BiSn2Ba3Li3 in P-6m2, spin-unpolarized / r²SCAN / heat of formation: -0.74 eV atom⁻¹
Pt5SbTe4 in R3m / r²SCAN / heat of formation: -0.38 eV atom⁻¹
YBiSe3 in Pnma / r²SCAN+rVV10 / heat of formation: -1.26 eV atom⁻¹
Li4I3Br in I-42m / GGA-PBE / density ρ: 3.24 g/cm³ / E_compound − E_competing phases: 6 meV atom⁻¹ / energy of cohesion: 2.79 eV atom⁻¹